Simulation summary

DFT-PBEsol predicts that the GaRh₂CaGe(1 0 0) surface [P4/nmm, #129] (d_slab = 4.1 Å) has a work function φ of 3.5 eV.
HISS+SOC predicts that the ordered Mg₀.₅Zn₀.₅Hf₀.₅Zr₀.₅(1 1 0) surface [P4mm, #99] (d_slab = 4.4 Å) has a work function φ of 3.6 eV.